Simulation summary

With PBEsol with the coupling to phonons, we obtain for YScCo4Si2B2 in P4/mmm a Sommerfeld coefficient γ of 16.89 mJ/(mol K²).